DFT results

We ran r2SCAN on W₂N in #141 and found that its bulk density of states at the Fermi energy is 0.504 states/(eV atom).